Calculated properties

Task: estimate the LDA result for trigonal Zr2SSeTe2 (P3m1, No. 156) (at the lattice parameters of Mo2SSeTe2).
Answer: density of states within about 0.2 eV of the Fermi level 0.851 states/eV per atom